First-principles data

At the r2SCAN+rVV10 level, CsNaHfBr6 (P-31c) shows a conduction-band density-of-states effective mass of 8.5 m_0, a N_c at 300 K of 6.3e+20 per cm³, a gap to the next-higher conduction band of 0.00 eV, a hole effective mass m_h* of 20 m_0, a m*_DOS,h of 20 m_0 and an effective density of states for holes at T = 300 K of 2.2e+21 per cm³. According to r2SCAN+rVV10, RbSrHoBr6 (P-31c) has a conduction-band density-of-states effective mass of 8.3 m_0, a N_c at 300 K of 6e+20 per cm³, a gap to the next-higher conduction band of 0.00 eV, a hole effective mass m_h* of 4.8 m_0, a m*_DOS,h of 10 m_0 and an effective density of states for holes at T = 300 K of 8.5e+20 per cm³. At the r2SCAN+rVV10 level, CsTiSe₃ (P1̄, triclinic) shows a conduction-band density-of-states effective mass of 3.4 m_0, a N_c at 300 K of 1.6e+20 per cm³, a gap to the next-higher conduction band of 0.22 eV, a hole effective mass m_h* of 1.2 m_0, a m*_DOS,h of 1.6 m_0 and an effective density of states for holes at T = 300 K of 5.1e+19 per cm³. According to DFT-r2SCAN, BaSr3Ti4O12 (P4/mmm) has a conduction-band density-of-states effective mass of 2.3 m_0, a N_c at 300 K of 8.5e+19 per cm³, a gap to the next-higher conduction band of 0.00 eV, a hole effective mass m_h* of 2.0 m_0, a m*_DOS,h of 5.1 m_0 and an effective density of states for holes at T = 300 K of 2.9e+20 per cm³.